Simulation summary

RPBE//r²SCAN+rVV10 gives the etch step (*NH)SiF3 + HF(g) + H2O(g) → *NH2 + H2O(g) + SiF4(g) (HF breaking the last Si-N back bond, with H2O as the proton's relay) on α-cristobalite SiO2(101) with 4.9 single silanols per nm² (1.63 nm² cell) (remark: r2SCAN+rVV10 missed its lab check on barriers; a lower path may exist) an activation barrier (from the adsorbed state) of 1.09 eV, a transition-state energy (relative to the separated reactants) of 0.32 eV, a reverse barrier (from an intermediate) of 1.16 eV and an overall barrier (largest rise from any state to a later one, desorption included) of 1.09 eV.